Simulation summary

With DFT-r2SCAN, we obtain for Ge1 Na1 S3 Y3 (I4_132) a volume of 23.0 Å³ per atom.

With DFT-r2SCAN, we obtain for O9 Pr4 Sr3 (P-3m1) a volume of 16.6 Å³ per atom.

With DFT-r2SCAN, we obtain for a neutral vacancy on the S sublattice (VS) in Ge1 Mg4 S2 (Fd-3m) (at the S-rich extreme) a defect formation energy of 4.41 eV.

Calculations on ordered In0.75Ga0.25N (Cm) with r²SCAN+rVV10 yield a volume of 14.4 Å³ per atom.